Simulation summary

tetragonal Al2PBi (I-42d, no. 122), -1.5% uniaxial strain parallel to [001]; PBEsol on HSE06 bands + spin-orbit coupling; μ_p (∥ stress, 300 K) 753.3 cm2/V·s
tetragonal AlBAs2 (P-4m2, no. 115), +1.6% uniaxial strain parallel to [001]; PBEsol on HSE06 bands + spin-orbit coupling (remark: doubtful); μ_p (∥ stress, 300 K) 838.1 cm2/V·s